First-principles data

According to HSE06+SOC, Ge0.875Sn0.125/Si0.375Ge0.625 on Ge(001) (remark: the electron barrier from the first layer into the second missed its lab check) has an electron barrier from the first layer into the second of -0.169 eV and a theoretical first layer's gap of 0.461 eV.
At the HSE06+SOC level, the GaP1−xSbx (x = 0.4375)/CdxMg1−xS (x = 0.125) interface on a (110) GaAs substrate (remark: this method failed a lab check: barrier for electrons) shows an electron barrier from the first layer into the second of 0.036 eV.